Calculated properties

* AlBN2 [I-42d]: r²SCAN formation energy from the elements -1.2 eV/atom
* MnWO4 (manganese(II) tungstate) [P2/c, no. 13]: r2SCAN+U formation energy from the elements -2.3 eV/atom; vs experimental value: formation enthalpy = -1305 kJ/mol (monoclinic, 298 K)